Calculated properties

Compound & Space group & Case & Method & Calculated band gap [eV] \\
\hline
Ag$_2$B & P6$_3$/mmc, #194 & - & HISS & 0.00 \\
Cs6TeSe5 & P31m & - & HSE06 & 1.87 \\
RhPtCa$_2$Si$_2$ & P2$_1$/m, #11 & SL with (m, n) = (2, 2) & r2SCAN & 0.00 \\
V$_5$Nb$_5$Ta$_2$ & P2/m, #10 & SL with (m, n) = (1, 1) & SOGGA & 0.00 \\
TiNbBi & P4/nmm & - & HSE06 & 0.00 \\
ordered InSe$_{0.5}$S$_{0.5}$ & Pmn2$_1$, #31 & SL with (m, n) = (2, 2) & HSE06 & 1.89 \\
Cd$_6$Zr & Fm$\bar{3}$m, #225 & - & r2SCAN & 0.00 \\
PtIrCe$_2$Si$_2$ & Imm2, #44 & SL with (m, n) = (1, 1) & HSE12s & 0.00 \\
SrCaO2 & R-3m & 1 + 1 superlattice & HSE06 & 4.94 \\
RuFeBa$_2$O$_6$ & Fm$\bar{3}$m, #225 & - & HSE06 & 1.49 \\
Y3Sc3Zn2N2 & R-3m & 1 + 1 superlattice & r2SCAN-L & 0.00 \\
RbTlK2Cd2O4 & P4mm & 1 + 1 superlattice & HSE03 & 1.36 \\
PbSnSSe & Cm & - & rev-vdW-DF2 & 0.70 \\
Hf2Fe2Ir2AlGa & P-4m2 & 1 + 1 superlattice & vdW-DF-cx & 0.00 \\
NbHfS$_2$Te$_2$ & P3m1, #156 & - & rMGGAC & 0.00 \\
MoFePt2 & P4/mmm & - & AM05 & 0.00 \\